Cl_ad on free-standing ML InSe; HSE (remark: not checked against measurements); binding energy of the free neutral atom to the sheet (positive if bound): 1.26 eV
H adatom on freestanding monolayer 1T-SnS₂; rev-vdW-DF2 (remark: not checked against measurements); binding energy of the free neutral atom to the sheet (positive if bound): 1.80 eV
an adatom of Cl on free-standing monolayer MoSi2N4; HSE (remark: not checked against measurements); binding energy of the free neutral atom to the sheet (positive if bound): 1.11 eV
Cr_ad on free-standing ML 2H-MoS₂; r2SCAN+rVV10 (remark: not checked against measurements); binding energy of the free neutral atom to the sheet (positive if bound): 1.38 eV
Cu_ad on free-standing ML 2H-WS₂; rev-vdW-DF2 (remark: not checked against measurements); binding energy of the free neutral atom to the sheet (positive if bound): 1.13 eV
an adatom of S on free-standing monolayer 2H-MoSe2; r2SCAN+rVV10 (remark: not checked against measurements); binding energy of the free neutral atom to the sheet (positive if bound): 1.76 eV
H adatom on freestanding monolayer 1T-HfSe₂; r2SCAN+rVV10 (remark: depends on the cell's size; not checked against measurements); binding energy of the free neutral atom to the sheet (positive if bound): 1.16 eV
extra S atom at an interstitial site inside free-standing Janus monolayer MoSSe in the 2H phase; r2SCAN+rVV10 (remark: the same atoms are lower as another defect; not checked against measurements); binding energy of the free neutral atom to the sheet (positive if bound): -1.90 eV